Simulation summary

Q: What does N12 give for Cd2ZnSTe2 (P3m1, #156)?
A: The lowest q = 0 optical phonon frequency ν_opt (minus sign if imaginary) is 25.09 cm-1.

In the lab, unstrained AlKSiO4 (kaliophilite) shows a refractive index of 1.532 (at 589 nm, single tabulated index).
Task: estimate the r2SCAN+D4 result for AlKSiO4 (I-4, #82) (ε_biax = +3.6% in the (110) plane).
Answer: lowest q = 0 optical phonon frequency ν_opt (minus sign if imaginary) 59.62 cm-1, average high-frequency dielectric constant 2.238 and direction-averaged n(0) 1.496

Q: What does EAM (force field) give for Co2NiFe3 (Cmmm, #65) (remark: doubtful: it relaxed to a cell whose proportions differ from the given one's by over 8%; without LO-TO splitting)?
A: The top zone-centre optical mode is 310 cm-1.

Task: estimate the HSE result for Co2LaGe2 (I4/mmm, #139).
Answer: lowest q = 0 optical phonon frequency ν_opt (minus sign if imaginary) 135.3 cm-1

Task: estimate the HSE result for Nb2AgLiO6 (R3, #146).
Answer: ρ_calc 5.643 g/cc, mean nearest-neighbour distance 1.944 Å, cell parameter a 5.384 Å, lattice parameter c 13.95 Å and mean separation ⟨d⟩ between niobium and its 6 closest neighbors 2.007 Å

Task: estimate the MACE-MPA-0 (machine-learned potential) result for CoNiAs (P4/nmm).
Answer: mean atomic volume 12.5 Å³/atom

Task: estimate the GGA-PBEsol result for Ti3Si2 (P4/mbm, #127).
Answer: density of states within about 0.2 eV of the Fermi energy 0.847 states/eV per atom

Q: What does GFN1-xTB (tight binding) give for Al5GaP5As (Cm, #8)?
A: The mean atomic volume is 21.6 Å³/atom.

Task: estimate the r²SCAN result for Rh2CaO6 (P-31m, #162).
Answer: density of states within about 0.2 eV of the Fermi energy 0.467 states/eV per atom, spin polarization P close to the Fermi level -96.87 % and largest local spin magnetic moment μ_spin 0.905 μB

Task: estimate the HISS result for L12 Ni3Fe (Pm-3m) (remark: without LO-TO splitting).
Answer: top zone-centre optical mode 315 cm-1

Task: estimate the r²SCAN result for AuAgY2Te (P-6m2, #187) (under an applied pressure of 6 GPa).
Answer: density of states within about 0.2 eV of the Fermi energy 0.910 states/eV per atom

Q: What does SevenNet-0 (machine-learned potential) give for CdMg3O4 (P-43m, #215)?
A: The lowest q = 0 optical phonon frequency ν_opt (minus sign if imaginary) is 135.5 cm-1.

Q: What does PET-OMAD-S (machine-learned potential) give for TiZr2N (P63/mmc, #194) (remark: without LO-TO splitting)?
A: The top zone-centre optical mode is 500 cm-1.

Task: estimate the HSE result for BaSrAg2Zn2 (P-3m1).
Answer: bulk modulus K 32 GPa

Q: What does HSE give for Pd4Zn2AgSn (P4/mmm) (on the lattice of Pd4Zn2InSn)?
A: The calculated energy band gap is 0.00 eV.

Q: What does HSE give for ZrHfGe2O8 (I-4m2, #119) (ε_biax = -3% in the (100) plane)?
A: The calculated energy band gap is 6.74 eV.

Q: What does GGA-PBEsol give for VMoSi3Ge (Cm) (+1.5% biaxial strain in the (100) plane) (remark: without LO-TO splitting)?
A: The top zone-centre optical mode is 400 cm-1.

Q: What does TM give for Mo2TaZr (Fm-3m, #225) (same cell size and shape as ZrTaNb2)?
A: The density of states within about 0.2 eV of the Fermi energy is 1.355 states/eV per atom and the Fermi-surface average of vF is 4.558 10⁵ m/s.

Q: What does HSE give for Cu2HgGeS2Te2 (Fmm2) (remark: doubtful)?
A: The calculated minimum direct band gap is 0.639 eV.

Task: estimate the PET-OMat-S+D3(BJ) (machine-learned potential) result for Ga4InP5 (I-4m2, #119) (same cell size and shape as InGa4As5) (remark: without LO-TO splitting).
Answer: top zone-centre optical mode 332 cm-1

Q: What does PET-OMAD-S (machine-learned potential) give for SrPd2Sb (R-3m)?
A: The lowest q = 0 optical phonon frequency ν_opt (minus sign if imaginary) is 59.28 cm-1.

Q: What does r²SCAN give for SnGe (P-3m1) (+1.6% biaxial strain in the (0001) plane, other dimensions held)?
A: The mean nearest-neighbour distance is 2.653 Å, the minimum distance from Sn to its nearest neighbors is 2.676 Å and the largest Sn–ligand distance in the first coordination shell is 2.772 Å.

Task: estimate the SCAN result for CuTiZr2 (P4/mmm, #123).
Answer: density of states within about 0.2 eV of the Fermi energy 0.765 states/eV per atom and Fermi-surface average of vF 2.990 10⁵ m/s

Task: estimate the BEEF-vdW result for CuPtMg4Ge2 (P-6m2, #187).
Answer: density of states within about 0.2 eV of the Fermi energy 0.358 states/eV per atom